Computed values

[r2SCAN on r2SCAN+rVV10 geometries] bare cubic TaN(100), distorted, surface Ta atom (bonded to 5 N, and to O of the adsorbate; 0.6 Å below the adsorbate-free surface's top heavy atom) beside reacted acetic acid (split into C2H3O (on Ta) and OH (on Ta)), coverage 0.65 per nm² (remark: the thin slab distorts; the surface is metastable, as it has a lower form; other products may be lower): ground-state Bader charge of Ta = 2.01 e, final-state Bader charge of Ta, including the core-hole charge = 1.52 e
[DFT-PBEsol] (Ta, N)-codoped TiO2 in the α-PbO2 structure (2 Ta_Ti + 2 N_O in 8 f.u.), most stable configuration found, fully relaxed cell (remark: the same calculation in r2SCAN+rVV10 missed its lab check; these methods wrongly put other TiO2 phases below rutile; the α-PbO2-type cell's phonons weren't tested): E_rel (rutile reference) = -23.5 meV per formula unit
[optB88-vdW//r2SCAN+rVV10] amorphous TiO2 with 4.1 OH per nm², reaction O-H* + HfCl4 → O-HfCl3* + HCl at a full inhibitor layer of pyridine (bound by pyridine + H* → C5H6N*; 1.4 per nm²), less one molecule per cell,, 1.46 nm² cell (remark: not checked against measurements; one patch of a glass that a learned potential made): saddle-point energy relative to the isolated reactants = -0.92 eV, barrier height measured from the adsorbed state = 1.37 eV, transition-state energy difference between the inhibited and uninhibited surfaces (inhibited − uninhibited, each at its best site) = 0.46 eV, reaction energy from the separated reactants to the adsorbed products = -1.17 eV, reaction energy including product desorption, relative to the separated reactants = -0.78 eV
[r2SCAN on r2SCAN+rVV10 geometries] Hf in place of Al at the 180° domain wall on (11-20) in wurtzite AlN, the armchair inversion boundary, charge +1, one defect per 107 Å² of wall, wall moving held flat (remark: not checked against measurements): clean-wall barrier for an equal wall area = 2.048 eV